First-principles data

Within r2SCAN+SOC, the (110) facet of IrRuZrSc (space group F-43m) (4.5 Å film) is found to have a surface energy of 1.99 J/m².
As replacing Se (As_{Se}) in CoK5SeO2 (space group P4/mmm) (1 in 4) was studied in PBEsol, where its substitution energy equals 2.39 eV.
Within PBEsol, the neutral Al vacancy (V_{Al}) in AlCuAgSc (space group F-43m) (32-atom cell, from the pure elements) is found to have a formation energy of 2.67 eV.
Mn replacing Au (Mn_{Au}) in Au2Nb3 (space group I4/mmm) (1 in 10) was studied in HSE06 (remark: doubtful: it includes the strain energy of another functional's geometry), where its substitution energy equals 0.77 eV.
Within PBEsol, neutral Bi on the Zr site (Bi_{Zr}) in BiZr (space group P213) (32-atom cell) is found to have a density of states within about 0.4 eV of the Fermi level of 0.520 states/eV per atom.
The neutral O vacancy (V_{O}) (2-fold site) in KSbO3-type BiKO3 (60-atom cell, from the pure elements) was studied in r2SCAN, where its formation energy equals 1.94 eV.
The neutral Li vacancy (V_{Li}) (site 1 of 2) in AlTlLi2Se4 (space group I-4) (32-atom cell, from the pure elements) was studied in PBEsol, where its formation energy equals 3.30 eV.
Within HSE06, the (11-20) facet of SrCsSbBr6 (space group P312) (3.8 Å film) is found to have a surface energy of 0.16 J/m².
Within vdW-DF-cx, the (001) facet of ullmannite-type IrSbSe (space group P213) (12.4 Å film) is found to have an electron affinity of 4.61 eV.
Within r2SCAN, Pd12W (space group Im-3) is found to have a volume of 15.5 Å³ per atom.
Pd substituting for Au in LaAu2Ge2 (space group I4/mmm) (1 in 10) was studied in vdW-DF2, where its density of states within about 0.4 eV of the Fermi level equals 0.337 states/eV per atom.
I replacing Se (I_{Se}) (site 1 of 2) in Zr6C2NSe3 (space group C2/m) (1 in 9) was studied in LDA, where its density of states within about 0.4 eV of the Fermi level equals 0.423 states/eV per atom.